PBE0-D3(BJ) gives gaseous BHI2 a R(B-I) of 2.10 angstrom and a R(B-H) of 1.19 angstrom.